Simulation summary

Formula; Symmetry; Functional; Range-separation parameter of the model dielectric function [Å⁻¹]
Li2P2S6; C2/m, No. 12; a fit to the RPA's screening (on r2SCAN's bands); 1.22
TlBi2O4Br; P4/mmm, No. 123; a fit to the RPA's screening (on r2SCAN's bands); 1.32
Ba2ScAlTe5; Cmc21, No. 36; a fit to the RPA's screening (on r2SCAN's bands); 1.17
Cs2Tl3I5Br2; P4/mmm; a fit to the RPA's screening (on r2SCAN's bands); 1.05
Na3Al(BO3)2; P-3m1, No. 164; a fit to the RPA's screening (on r2SCAN's bands); 1.41
KSbS2; C2/c, No. 15; a fit to the RPA's screening (on r2SCAN's bands); 1.17
Na2Be4CP2; I4/mmm, No. 139; a fit to the RPA's screening (on r2SCAN's bands); 1.27
K3P; P63/mmc; a fit to the RPA's screening (on r2SCAN's bands); 1.04
MgH(BH4); P61, No. 169; a fit to the RPA's screening (on r2SCAN's bands); 1.13
(NH4)2(Br3)Br; P-42m, No. 111; a fit to the RPA's screening (on r2SCAN's bands); 1.14
RaSr2I6; P-31m, No. 162; a fit to the RPA's screening (on r2SCAN's bands); 1.12
TlW6Br9Cl4; Imm2, No. 44; a fit to the RPA's screening (on r2SCAN's bands); 1.22
Na2LiGaP2; P-4m2, No. 115; a fit to the RPA's screening (on r2SCAN's bands); 1.16
K2CuAuCl6; C2/m, No. 12; a fit to the RPA's screening (on r2SCAN's bands); 1.08
Rb2BaMgBr6; Fm-3m; a fit to the RPA's screening (on r2SCAN's bands); 1.16
LiBePO4; I-4; a fit to the RPA's screening (on r2SCAN's bands); 1.45
NaAlS2; Pna21, No. 33; a fit to the RPA's screening (on r2SCAN's bands); 1.18
LuGeSe3; R-3, No. 148; a fit to the RPA's screening (on r2SCAN's bands); 1.23
Ag3Al2Te4I; I-4m2, No. 119; a fit to the RPA's screening (on r2SCAN's bands); 1.16
hexagonal Li3P; P63/mmc; a fit to the RPA's screening (on r2SCAN's bands); 1.13
Sr2PI; R-3m, No. 166; a fit to the RPA's screening (on r2SCAN's bands); 1.16
Cl2O; I41/amd, No. 141; a fit to the RPA's screening (on r2SCAN's bands); 1.26
ordered RbIn0.5Al0.5H2; Pmma, No. 51; a fit to the RPA's screening (on r2SCAN's bands); 1.04
Ba2ZnP2; Ibam; a fit to the RPA's screening (on r2SCAN's bands); 1.20
CsZnSb; P63/mmc, No. 194; a fit to the RPA's screening (on r2SCAN's bands); 1.09
chlorargyrite (AgCl); -; a fit to the RPA's screening (on r2SCAN's bands); 1.37
LiPbBiCl6; P-6, No. 174; a fit to the RPA's screening (on r2SCAN's bands); 1.26
AgGaGeSe4; I-4, No. 82; a fit to the RPA's screening (on r2SCAN's bands); 1.20
KSnAs; P63mc, No. 186; a fit to the RPA's screening (on r2SCAN's bands); 1.11
Cs2SbBrCl4; I4mm, No. 107; a fit to the RPA's screening (on r2SCAN's bands); 1.20
zinc-blende AlP; -; a fit to the RPA's screening (on r2SCAN's bands); 1.20
chalcopyrite CuAlSe2; I-42d; a fit to the RPA's screening (on r2SCAN's bands); 1.22